First-principles data

| crystal | space group | case | theory | remark | result |
|---|---|---|---|---|---|
| Nd₄Cu₂O₇ | C2/m | electron transport | r2SCAN + spin-orbit coupling | - | (S²σ/τ)_max at T = 300 K subject to abs(S) ≥ 100 μV/K 3.1 ×10¹⁰ W/(m K² s); (S²σ/τ)_max at T = 600 K subject to abs(S) ≥ 100 μV/K 8.5 ×10¹⁰ W/(m K² s); (S²σ/τ)_max at T = 900 K subject to abs(S) ≥ 100 μV/K 23 ×10¹⁰ W/(m K² s) |
| SrMgGe | Pnma | electron transport | r2SCAN + spin-orbit coupling | The undoped crystal's own electrons and holes change the coefficient by 10 μV/K or more up to 10¹⁹ per cm³ at 600 K and up to 10²⁰ at 900 K, and the second set's often at heavier doping and lower temperature too. Those values hang on the gap, and on giving electrons and holes the same relaxation time. r2SCAN usually makes a gap too narrow. HSE06 gives these bands a gap of 0.35 eV | largest ratio of power factor to scattering time at 300 K 16 ×10¹⁰ W/(m K² s); largest ratio of power factor to scattering time at 600 K 49 ×10¹⁰ W/(m K² s); largest ratio of power factor to scattering time at 900 K 78 ×10¹⁰ W/(m K² s) |
| orthorhombic Li₂NiO₂ | - | electron transport | r2SCAN+U + spin-orbit coupling | - | largest ratio of power factor to scattering time at 300 K 15 ×10¹⁰ W/(m K² s); largest ratio of power factor to scattering time at 600 K 39 ×10¹⁰ W/(m K² s); largest ratio of power factor to scattering time at 900 K 55 ×10¹⁰ W/(m K² s) |
| Rb2LiPO4 | Cmc21 | holes | HSE06 + spin-orbit coupling | The holes are so heavy that they may hop rather than move in bands, which the calculation assumes | largest ratio of power factor to scattering time at 300 K 13 ×10¹⁰ W/(m K² s); largest ratio of power factor to scattering time at 600 K 15 ×10¹⁰ W/(m K² s); largest ratio of power factor to scattering time at 900 K 14 ×10¹⁰ W/(m K² s) |